Q: What does r²SCAN+rVV10 give for H2S adsorbed on bare rutile GeO2(110) (coverage 0.93 per nm², reacted: split into SH (on Ge) and H (on O), 1 S-H bond opened)?
A: The closest bonding distance of adsorbate S to surface Ge is 2.29 Å, the closest bonding distance of adsorbate H to surface O is 1.00 Å and the smallest H-acceptor separation among surface-donated O-H···S hydrogen bonds is 2.18 Å.